First-principles data

At the r2SCAN level, BaAu$_{2}$SnSi (No. 129) shows an average QTAIM charge of Ba of 1.31 e, an average QTAIM charge of Au of -0.93 e, an average QTAIM charge of Sn of 0.17 e and an average QTAIM charge of Si of 0.37 e.

According to r2SCAN, orthorhombic perovskite calcium iridate has an average QTAIM charge of Ca of 1.60 e, an average QTAIM charge of Ir of 1.72 e and an average QTAIM charge of O of -1.11 e.

According to r2SCAN+rVV10, TlAg$_{2}$GaTe$_{4}$ (No. 82) has an average QTAIM charge of Tl of 0.46 e, an average QTAIM charge of Ag of 0.14 e, an average QTAIM charge of Ga of 0.71 e and an average QTAIM charge of Te of -0.36 e.

According to r2SCAN+U, LaMn3Rh4O12 (Im-3) has an average QTAIM charge of La of 2.18 e, an average QTAIM charge of Mn of 1.80 e, an average QTAIM charge of Rh of 1.41 e and an average QTAIM charge of O of -1.10 e.